DFT results

[r²SCAN+SOC] BeP2 (P21/c): magnitude of the valence-band spin splitting = 0.00 meV, linear spin-splitting coefficient for holes = 0.00 eV Å, conduction band spin-splitting energy = 0.00 meV, CB spin-splitting coefficient α = 0.00 eV Å
[r2SCAN] Ga3AlP4 (P-43m): G = 56.0 GPa, Young modulus = 139 GPa, Poisson coefficient = 0.24, ρ_calc = 3.67 g/cm3, bulk modulus −V(∂P/∂V) = 88.3 GPa, universal anisotropy index A^U = 0.44